First-principles data

## rhombohedral Cr2CO in R-3m
LDA results
remark: not the ground state
density: 6.488 g/cm³
mean nearest-neighbour distance: 1.984 angstrom
lattice constant a: 2.894 angstrom
cell parameter along the c axis: 13.97 angstrom
mean distance d_avg of the 6 nearest atoms from the Cr site: 2.044 angstrom

## monoclinic Na6TaNbO16 in C2
PBE results
density: 3.535 g/cm³
mean nearest-neighbour distance: 1.775 angstrom
lattice constant a: 10.20 angstrom
unit cell dimension b: 6.231 angstrom
cell parameter along the c axis: 10.20 angstrom
β (conventional cell): 104.7 deg

## LiPt6Mg in P4/mmm
PBEsol results
density: 17.26 g/cm³
mean nearest-neighbour distance: 2.711 angstrom
lattice constant a: 3.872 angstrom
cell parameter along the c axis: 7.712 angstrom
mean distance d_avg of the 12 nearest atoms from the Mg site: 2.755 angstrom

## chalcopyrite CdGeP2 in I-42d
r2SCAN results
density: 4.564 g/cm³
mean nearest-neighbour distance: 2.393 angstrom
lattice constant a: 5.761 angstrom
cell parameter along the c axis: 10.83 angstrom
mean distance d_avg of the 4 nearest atoms from the P site: 2.451 angstrom
observed: density 4.48 g/cm³ (chalcopyrite), a = 5.74 Å